Simulation summary

With r2SCAN+rVV10, we obtain for PdPoI$_2$ (P2$_1$/m) an electrons per atom (filled shells, Pd 4d) of 9.1, a band centre from the valence band top (filled shells, Pd 4d) of -3.28 eV, an electrons per atom (filled shells, Po 6p) of 3.6, a band centre from the valence band top (filled shells, Po 6p) of -3.90 eV, an electrons per atom (filled shells, I 5p) of 5.2 and a band centre from the valence band top (filled shells, I 5p) of -2.62 eV.